CCSD(T)//ωB97X-D3(BJ) predicts that the gas-phase ion-pair formation e⁻ + GeH3Me → GeH2Me⁺ + H⁻ + e⁻ (remark: not checked against measurements) has a thermochemical threshold energy at 0 K of 10.23 eV.